crystal, symmetry, method, computed bandgap [eV]
ordered Tl2CSe0.5S2.5, "C2, no. 5", revPBE0, 3.19